DFT results

[PBEsol] Cu4NH in P-42m, neutral H monovacancy, biaxially strained by +1.2% in the (001) plane, cell of 24 atoms: average nearest-neighbor outward relaxation at the defect site = -0.130 Å, maximum atomic displacement in the host lattice = 0.130 Å
[PBEsol] ordered SnS1.25Se0.75 in Cm, neutral Se monovacancy (site 2 of 2), simulation box of 24 atoms: average nearest-neighbor outward relaxation at the defect site = 0.067 Å, maximum atomic displacement in the host lattice = 0.534 Å
[LDA] ordered GaTe0.5Se0.25S0.25, substitutional Ge on the Ga site (next to 1 Ga, 1 S and 2 Te) in a sheet, x_Ge = 25%: work function Φ = 4.00 eV
[LDA] (11-20) NaLuS2 surface in R-3m, 7.6 Å thick film: EA = 2.91 eV
[PBE] AuAg2 in P-3m1, substitutional In on the Ag site, x_In = 5.56%: cell length a = 2.948 Å, length of lattice vector c = 7.171 Å, ⟨d⟩ from the doped site to its 12 NNs = 2.959 Å, ΔV_atom/V_atom = 0.873 %
[PBE] Zr2CN in C2/m: near-Fermi-level density of states (DOS, window half-width ≈ 0.4 eV) = 0.286 states/eV per atom
[PBE] tetrataenite (FeNi) (remark: doubtful: it includes the strain energy of another functional's geometry): mixing energy relative to Ni and Fe in the Fm-3m structure = -194.1 meV per atom
[PW91] (010) ordered Ga0.25Al0.75P0.25Sb0.75 surface in Cm, 10.6 Å thick film: calculated VBM–CBM gap = 0.57 eV
[Stillinger-Weber (force field)] Zn3Cd2S4Se in Cm: G_H = 34.36 GPa, Young's modulus E in the Hill approximation = 88.99 GPa, highest Γ-point phonon frequency of the simulation cell = 450.7 1/cm, mixing energy relative to Cd5S4Se and Zn5S4Se in the Imm2 structure = 15.75 meV per atom, Poisson's ratio ν_H in the Hill approximation = 0.295, longitudinal sound velocity v_l (polycrystalline) = 5.034 km/s
[PW91] 4H-SiC, substitutional P on the C site (site 1 of 2), 1 in every 16 substituted: calculated largest energy gap near the Fermi level = 1.034 eV, calculated electronic gap between occupied and empty levels = 0.000 eV; vs experimental value: undoped SiC (4H, P63mc): band gap 3.26 eV (indirect)
[r²SCAN] Pb3Se2Te in P21/m (remark: doubtful: it includes the strain energy of another functional's geometry): formation energy = -0.63 eV/atom
[HSE06@PBE] Sb2S3 in C2/m, atomically thin sheet, layer count 2: VBM depth below vacuum = 6.25 eV